First-principles data

Task: estimate the r2SCAN result for MoReSSe3 (P3m1).
Answer: density of states within about 0.2 eV of the Fermi level 0.567 states/eV per atom

Q: What does rev-vdW-DF2 give for CoPtGeSi (P4mm)?
A: The density of states within about 0.2 eV of the Fermi level is 0.656 states/eV per atom and the mean Fermi velocity is 2.969 10⁵ m/s.

Task: estimate the PBEsol result for bcc Fe (+1.2% [001] uniaxial strain).
Answer: density of states within about 0.2 eV of the Fermi level 0.953 states/eV per atom, mean Fermi velocity 4.138 10⁵ m/s, spin polarisation near the Fermi level 44.88 %, largest spin moment on one atom 2.090 μB, energy relative to the unstrained cell 1.061 meV/atom and uniaxial stress, positive in tension 2.586 GPa
In the lab, unstrained Fe (Im-3m) shows an ordered moment of 2.18 μB (for Fe, net of 3d and 4s parts, neutron diffraction).

Task: estimate the LDA result for intermetallic Nb2CuAl (Pmmm) ((001)-plane biaxial strain: +1%).
Answer: density of states within about 0.2 eV of the Fermi level 0.696 states/eV per atom